Simulation summary

Task: estimate the r²SCAN+DMFT at 600 K with a fixed double counting result for Sc4Co3Ru in P4/mmm (double counting: fixed, kelvin: 600).
Answer: share of the density of states projected onto magnetic ions at the poorer gap edge in dynamical mean-field theory (0 if there is no gap or a wide band sets it) 0.00 %

Q: What does G0W0 from r²SCAN give for Mg4CdTe5 in I-4 (against: water)?
A: The computed QP gap at the G0W0 level is 3.63 eV.

Q: What does DFT (r2SCAN) give for β-Hf2O(PO4)2?
A: The V/N is 13.1 Å3/atom.

Q: What does DFT (r2SCAN) give for NdTh2N3 (0 1 0) in Fddd (remark: on (010), C next to Nd and Th, H to N, Nd and Th)?
A: The r2SCAN CH4* dissociation barrier is 0.95 eV, the r2SCAN CH4(g) dissociative chemisorption barrier is 0.828 eV and the r2SCAN transition-state energy for CH4 dissociation is 0.83 eV.

Task: estimate the r²SCAN0 result for PbZrO3 in Amm2.
Answer: computed E_gap 4.68 eV

Q: What does r²SCAN+DMFT at 600 K with a fixed double counting give for NbFe6Ge6 in P6/mmm (double counting: fixed, kelvin: 600)?
A: The share of the density of states projected onto magnetic ions at the poorer gap edge in dynamical mean-field theory (0 if there is no gap or a wide band sets it) is 0.00 %.

Task: estimate the DFT (r2SCAN) result for the (120) surface of Na3VO4 in Pmn21.
Answer: E_surf 0.44 J/m2

Q: What does r²SCAN, against HSE06's band edges give for Mn_Ga in GaNbO4 in C2/m?
A: The donor transition level below the conduction band minimum is 2.22 eV and the defect acceptor level above the valence band edge is 3.74 eV.